Relaxed structures from a DFT study of a free-standing 1.17 nm thick (001) film of TaAs (I41md); 8 atomic layers, unlike faces with the top one Ta-terminated, with 8.4 H atoms/nm² adsorbed in an ordered layer on the top face

They can include metastable forms, forms that only their symmetry keeps from distorting, and reference structures, such as a clean host or a free molecule. Many lattices were held, and may come from another functional.

A film (4 As, 1 H and 4 Ta atoms), relaxed in PBEsol:
9
Lattice="3.4446 0 0 0 3.4446 0 0 0 24.8" pbc="T T F"
As 0.015 1.915 7.443
Ta 1.737 0.193 8.457
As 0.015 0.193 10.402
Ta 1.737 1.915 11.375
As 1.737 0.193 13.311
Ta 0.015 1.915 14.273
As 1.737 1.915 16.215
Ta 0.015 0.193 17.116
H 1.737 0.193 18.249

A film (4 As, 1 H and 4 Ta atoms), relaxed in r2SCAN:
9
Lattice="3.4446 0 0 0 3.4446 0 0 0 24.8" pbc="T T F"
As 0.015 1.915 7.347
Ta 1.737 0.193 8.398
As 0.015 0.193 10.359
Ta 1.737 1.915 11.357
As 1.737 0.193 13.314
Ta 0.015 1.915 14.306
As 1.737 1.915 16.259
Ta 0.015 0.193 17.175
H 1.737 0.193 18.326

A film (4 As, 1 H and 4 Ta atoms), relaxed in PBEsol:
9
Lattice="3.4446 0 0 0 3.4446 0 0 0 24.8" pbc="T T F"
As 0.016 1.728 7.31
Ta 1.739 0.006 8.322
As 0.016 0.006 10.268
Ta 1.739 1.728 11.24
As 1.739 0.006 13.175
Ta 0.016 1.728 14.134
As 1.739 1.728 16.068
Ta 0.016 0.006 17.01
H 0.016 1.728 18.061

A film (4 As, 1 H and 4 Ta atoms), relaxed in r2SCAN:
9
Lattice="3.4446 0 0 0 3.4446 0 0 0 24.8" pbc="T T F"
As 0.016 1.728 7.214
Ta 1.739 0.006 8.262
As 0.016 0.006 10.224
Ta 1.739 1.728 11.221
As 1.739 0.006 13.175
Ta 0.016 1.728 14.158
As 1.739 1.728 16.113
Ta 0.016 0.006 17.073
H 0.016 1.728 18.149

A film (4 As, 1 H and 4 Ta atoms, net moment 0.7 μB), relaxed in r2SCAN:
9
Lattice="3.4446 0 0 0 3.4446 0 0 0 24.8" pbc="T T F"
As 0.016 1.728 7.213
Ta 1.739 0.006 8.261
As 0.016 0.006 10.224
Ta 1.739 1.728 11.22
As 1.739 0.006 13.175
Ta 0.016 1.728 14.159
As 1.739 1.728 16.117
Ta 0.016 0.006 17.069
H 0.016 1.728 18.149
